Simulation summary

When the neutral Ti vacancy in rhombohedral Ti2CN (R-3m, no. 166) (28-atom cell, from the pure elements) is calculated with vdW-DF2 (remark: doubtful: it includes the strain energy of another functional's geometry), the E_f is 4.24 eV.
When a neutral H vacancy (site 3 of 3) in Ba2H6CoO6 (P21/c) (30-atom cell, from the pure elements) is calculated with DFT (r2SCAN) (remark: doubtful: it includes the strain energy of another functional's geometry), the E_f is 1.06 eV.
We ran optB88-vdW on the neutral Sb vacancy (next to 3 Al and 1 Ga) in rhombohedral GaAlSb2 (R3m, no. 160) (28-atom cell, from the pure elements) (remark: doubtful: it includes the strain energy of another functional's geometry) and found that its E_f is 2.51 eV.
When a neutral Mo-on-W antisite in a sheet of WMo2S6 (36-atom cell, from the pure elements) is calculated with PET-OMat-S (machine-learned potential), the E_f is -0.20 eV.